Calculated properties

Pd2SiY(10-10) surface in No. 194, t_film = 7.3 Å by hybrid DFT (HSE06) -> near-Fermi-level density of states (DOS, window half-width ≈ 0.2 eV) 0.591 states/eV per atom
In3Sn in Pm-3m, (111) surface, 10.8 Å film by LDA (VWN) (remark: doubtful) -> near-Fermi-level density of states (DOS, window half-width ≈ 0.2 eV) 0.552 states/eV per atom
Al4BaPt4, (101) slab, thickness ≈ 8 Å, indices referred to the ordered cell, In substituted for the outermost Al by HISS+SOC -> calculated band gap Eg 0.00 eV
Sc4Tl3InSe8 in R-3m by evGW@r2SCAN -> calculated band gap Eg 1.01 eV
LaSc3Zn4 in No. 123, Ta_Sc center (site 2 of 3), 1 of 12 replaced by rev-vdW-DF2 -> near-Fermi-level density of states (DOS, window half-width ≈ 0.4 eV) 0.923 states/eV per atom
PdAl3 in Pnma, Sn substituting for Al (9-fold site), 1 in 24 by SOGGA11 -> near-Fermi-level density of states (DOS, window half-width ≈ 0.4 eV) 0.259 states/eV per atom
AlCaPtSr(11-20) surface in No. 160, t_film = 12.9 Å by PBEsol+SOC -> work function Φ 3.10 eV
Pt2CoNi4Al7 in Pm by DFT (PBEsol) -> E_f -0.74 eV/atom
Ge2IrMgSr in No. 119, Sb_Ge center, 1 of 10 replaced by DFT (r2SCAN) -> substitution energy -0.20 eV
NbTaW6(010) surface in No. 44, t_film = 11.2 Å by hybrid DFT (HSE06) -> work function Φ 4.84 eV
AlMo2Ti3 in No. 123, Al_Mo^0 center, 24-atom cell, μi = μi(pure element) by DFT (r2SCAN) -> defect formation energy -1.13 eV
In2Se5 in No. 87, V_Se^0 center (3-fold site), 28-atom supercell, In-rich conditions by mBEEF (remark: doubtful: it includes the strain energy of another functional's geometry) -> defect formation energy 0.35 eV
Se6Sn2Te, Te_Sn^0 center in a sheet, 27-atom supercell by hybrid DFT (HSE06) -> electron affinity (EA) 4.82 eV
BiInTe3 in No. 11, two-dimensional (2D) nanosheet, layer number N = 1 by rVV10 -> hole effective mass (harmonic mean over directions) 0.471 m_e
2H-barium nickel trioxide in No. 194, Fe_Ni center, 1 of 6 replaced by r2SCAN+rVV10 (remark: doubtful: the run may have ended in a false, metastable or unconverged electronic or spin state) -> substitution energy -1.13 eV
BaCaGe2Rh2 in No. 99, V_Rh^0 center, 24-atom supercell by DFT (PBEsol) -> near-Fermi-level density of states (DOS, window half-width ≈ 0.4 eV) 0.602 states/eV per atom